{"compound": "AlPSnS", "space_group": "P3m1", "method": "LDA+SOC", "calculated band-gap energy [eV]": 0.9}
{"compound": "Ni2CoTa", "space_group": "P4/mmm", "method": "HSE12s", "calculated band-gap energy [eV]": 0.0}